triclinic Cu3MgV4O14 (P1, no. 1) by r2SCAN+U, quasi-harmonic to first order → average linear thermal expansion coefficient at 300 K (r2SCAN+U) -1.2 10⁻⁶/K, mean α_L (r²SCAN+U, 300–1000 K) 0.0 10⁻⁶/K, mode-averaged Gruneisen parameter ⟨γ⟩ at T = 300 K calculated with r²SCAN+U -0.10, isochoric thermal pressure coefficient γ_V at 300 K from r2SCAN with a Hubbard U correction -0.24 MPa/K